Computed values

Compound; System; Theory; Remark; Result
second transition state in the aqueous cleavage of the Si-O bond of Si(OH)2-O in the ring Si(OH)2O(SiH2O)3 (a cluster model of SiO2) by acid hydrolysis with H3O⁺; "3 further explicit waters, etchant at 1 mol/L, associative path; at this point: H transfer"; B3LYP-D4/C-PCM; -; "r(Si–O_leaving) 1.842 Å; imaginary-mode frequency νi (magnitude) 360 cm^-1"
SiF₃-OSiF₃ in an aqueous medium; prior to attack on the bond marked by the dash; B3LYP-D4/C-PCM; -; r(Si–O_leaving) 1.591 Å
the first intermediate in the aqueous cleavage of the Si-O bond of Si(OH)2-O in the ring Si(OH)2O(Si(OH)2O)3 (a cluster model of SiO2) by acid hydrolysis with H3O⁺; "3 further explicit waters, etchant at 1 mol/L, associative path; at this point: adduct"; B3LYP-D4/C-PCM; -; r(Si–O_leaving) 1.639 Å
the third intermediate in the aqueous cleavage of the Si-O bond of SiF3-OSiH3 (a cluster model of SiO2) by water (helped by H2PO4⁻); "3 further explicit waters, etchant at 1 mol/L, associative path; at this point: adduct"; B3LYP-D4/C-PCM; -; r(Si–O_leaving) 1.889 Å
TS2 for Si–O cleavage in Si(OSiH₃)₂(OH)-OH (SiO₂ cluster model) by F⁻ in water; "3 further explicit waters, etchant at 1 mol/L, associative path; at this point: Si-O breaks and 2 H transfers"; B3LYP-D4/C-PCM; -; "r(Si–O_leaving) 2.254 Å; imaginary-mode frequency νi (magnitude) 146 cm^-1"
the first transition state in the aqueous cleavage of the Si-O bond of Si(OH)2F-OSiH3 (a cluster model of SiO2) by HF with H3O⁺; "3 further explicit waters, etchant at 1 mol/L, its parts already together, associative path; at this point: Si-F forms and H transfer"; B3LYP-D4/C-PCM; -; "r(Si–O_leaving) 1.617 Å; imaginary-mode frequency νi (magnitude) 241 cm^-1; length of the partially formed Si-F bond 2.251 Å; entering group–reaction centre–leaving group angle 83 deg"
aqueous Si(OH)2-O in the ring Si(OH)2O(Si(OH)2O); before any attack on the bond shown by the dash; B3LYP-D4/C-PCM; -; r(Si–O_leaving) 1.678 Å
the third intermediate in the aqueous cleavage of the Si-O bond of Si(OSiH3)2Cl-OSiH3 (a cluster model of SiO2) by water (helped by H3PO4); "3 further explicit waters, etchant at 1 mol/L, associative path; at this point: adduct"; B3LYP-D4/C-PCM; -; r(Si–O_leaving) 1.861 Å
the intermediate in the aqueous cleavage of the Si-O bond of Si-OH at a corner of the cube Si8O12, whose other corners bear H (a cluster model of SiO2) by HF2⁻; "3 further explicit waters, etchant at 1 mol/L, associative path; at this point: adduct"; B3LYP-D4/C-PCM; -; "r(Si–O_leaving) 1.774 Å; Si-F bond length (entering group) 1.826 Å; angle between the newly formed bond and the leaving-group bond 179 deg"
the reactant complex of the gas-phase reaction Si(OCH3)3(CH2CH2CH3) + cyclo[OSiH2OSiH2OSiH2OSiH2] → Si(OCH3)2(CH2CH2CH3)(OSiH2OSiH2OSiH2OSiH2OCH3); "singlet; second reactant: a molecular model of a siloxane ring of four Si; surface modeled: silica"; ωB97X-D3(BJ); -; "Si-O distance (shorter bond that the reaction breaks) 1.63 Å; Si-O Mayer bond order (shorter bond that the reaction breaks) 1.12; Si-O distance (longer bond that the reaction breaks) 1.65 Å; Si-O Mayer bond order (longer bond that the reaction breaks) 1.11; Si–O distance for the shorter bond formed in the reaction 3.05 Å; silicon–oxygen Mayer bond order for the shorter bond formed during the reaction 0.02"
first transition state in the aqueous cleavage of the Si-O bond of Si(OSi(OH)3)2(OH)-OSi(OH)3 (a cluster model of SiO2) by HF2⁻; "3 further explicit waters, etchant at 1 mol/L, associative path; at this point: Si-F forms and H transfer"; B3LYP-D4/C-PCM; -; "r(Si–O_leaving) 1.644 Å; imaginary-mode frequency νi (magnitude) 160 cm^-1; length of the partially formed Si-F bond 2.153 Å; entering group–reaction centre–leaving group angle 82 deg"
third intermediate in the aqueous cleavage of the Si-O bond of Si(OSiH3)(OH)2-OSiH3 (a cluster model of SiO2) by water (helped by NH4⁺); "3 further explicit waters, etchant at 1 mol/L, associative path; at this point: adduct"; B3LYP-D4/C-PCM; -; r(Si–O_leaving) 2.012 Å
second intermediate in the aqueous cleavage of the Si-O bond of Si(OSiH3)(OH)2-OSiH3 (a cluster model of SiO2) by acetic acid; "3 further explicit waters, etchant at 1 mol/L, associative path; at this point: adduct"; B3LYP-D4/C-PCM; -; r(Si–O_leaving) 1.861 Å
second transition state in the aqueous cleavage of the Si-O bond of Si(CH2NH2)(OH)2-OSiH3 (a cluster model of a low-k film or a silane's monolayer) by HF; "3 further explicit waters, etchant at 1 mol/L, associative path; at this point: Si-O breaks"; B3LYP-D4/C-PCM; -; "r(Si–O_leaving) 2.386 Å; imaginary-mode frequency νi (magnitude) 135 cm^-1"
first intermediate in the aqueous cleavage of the Si-O bond of Si(OH)3-OH by HF with acetic acid; "3 further explicit waters, etchant at 1 mol/L, its parts already together, associative path; at this point: adduct"; B3LYP-D4/C-PCM; -; "r(Si–O_leaving) 1.774 Å; Si-F bond length (entering group) 1.718 Å; angle between the newly formed bond and the leaving-group bond 178 deg"
the third intermediate in the aqueous cleavage of the Si-O bond of Si(OH)2-O in the ring Si(OH)2O(Si(OH)2O)3 (a cluster model of SiO2) by water; "3 further explicit waters, in pure water, associative path; at this point: adduct"; B3LYP-D4/C-PCM; -; r(Si–O_leaving) 2.031 Å
product complex of the gas-phase reaction Al(CH3CH(CH3)O)(CH3)2 + SiF(OSiH3)3 → Al(CH3)2F + Si(OSiH3)3(OCH(CH3)2); "singlet; second reactant: a molecular model of a fluoride; surface modeled: silica"; ωB97X-D3(BJ); -; "silicon–oxygen distance for the bond that the reaction forms 1.69 Å; MBO(Si–O) for the bond formed during the reaction 0.93"
the first intermediate in the aqueous cleavage of the Si-O bond of Si(OH)F2-OSiH3 (a cluster model of SiO2) by HF2⁻; "4 further explicit waters, etchant at 1 mol/L, associative path; at this point: adduct"; B3LYP-D4/C-PCM; -; r(Si–O_leaving) 1.678 Å
the third intermediate in the aqueous cleavage of the Si-O bond of Si(OSiH3)2F-OSiH3 (a cluster model of SiO2) by NH3; "3 further explicit waters, etchant at 1 mol/L, associative path; at this point: adduct"; B3LYP-D4/C-PCM; -; "r(Si–O_leaving) 1.718 Å; Si-N bond length (entering group) 1.963 Å; angle between the newly formed bond and the leaving-group bond 88 deg"
the intermediate in the aqueous cleavage of the Si-O bond of Si(OH)-O at a bridgehead of the cage Si(OSiH2O)3SiH (a cluster model of SiO2) by F⁻; "3 further explicit waters, etchant at 1 mol/L, associative path; at this point: adduct"; B3LYP-D4/C-PCM; -; "r(Si–O_leaving) 1.777 Å; Si-F bond length (entering group) 1.725 Å; angle between the newly formed bond and the leaving-group bond 177 deg"
first saddle point on the reaction path for Si–O bond rupture by H₃PO₄ in water-solvated SiF₃-OSi(OH)F₂ (cluster model for SiO₂); "3 further explicit waters, etchant at 1 mol/L, associative path; at this point: Si-O forms and H transfer"; B3LYP-D4/C-PCM; the vibrations don't confirm a saddle; "r(Si–O_leaving) 1.605 Å; length of the partially formed Si-O bond 2.384 Å; entering group–reaction centre–leaving group angle 82 deg"
the second intermediate in the aqueous cleavage of the Si-O bond of SiF3-OSi(OH)2F (a cluster model of SiO2) by acid hydrolysis with H3O⁺; "3 further explicit waters, etchant at 1 mol/L, associative path; at this point: adduct"; B3LYP-D4/C-PCM; -; r(Si–O_leaving) 1.657 Å
the third transition state in the aqueous cleavage of the Si-O bond of SiF3-OSiH3 (a cluster model of SiO2) by H2F3⁻; "3 further explicit waters, etchant at 1 mol/L, associative path; at this point: H transfer"; B3LYP-D4/C-PCM; -; "r(Si–O_leaving) 1.831 Å; imaginary-mode frequency νi (magnitude) 437 cm^-1"
the third transition state in the aqueous cleavage of the Si-O bond of SiF3-OB(OH)2 (a cluster model of borosilicate glass) by HF2⁻; "3 further explicit waters, etchant at 1 mol/L, associative path; at this point: 2 H transfers"; B3LYP-D4/C-PCM; -; "r(Si–O_leaving) 1.873 Å; imaginary-mode frequency νi (magnitude) 618 cm^-1"